Computed values

Calculations on Ga$_{7}$AlP$_{3}$As$_{5}$ (space group Cm, #8) (+1.6% biaxial strain in the (001) plane, other dimensions held) with PBEsol yield a mean nearest-neighbour (NN) spacing of 2.416 Å, a minimum first-shell distance around As of 2.441 Å and a longest As–X distance (X = first-shell neighbor) of 2.493 Å.
With PBE+D3(BJ)-ATM, we obtain for osbornite (titanium nitride) (+1.5% biaxial strain in the (001) plane, other dimensions held) a D(E) averaged from about 0.2 eV below to about 0.2 eV above E$_{F}$ of 0.431 states/eV per atom, an average Fermi velocity of 6.919 10⁵ m/s, an elastic strain energy of 9.244 meV atom⁻¹ and a mean biaxial stress (tension positive) of 10.18 GPa.
Calculations on PtNi$_{3}$ (space group Pmmm, #47) (+2.4% uniaxial strain along [010], other dimensions held) with PBEsol yield a mean nearest-neighbour (NN) spacing of 2.485 Å, a minimum first-shell distance around Ni of 2.427 Å and a longest Ni–X distance (X = first-shell neighbor) of 2.681 Å.
Calculations on YAlN$_{2}$ (space group P4/mmm, #123) with PBEsol (remark: without LO-TO splitting) yield a highest phonon wavenumber at q = 0 (without LO–TO splitting) of 609 cm⁻¹.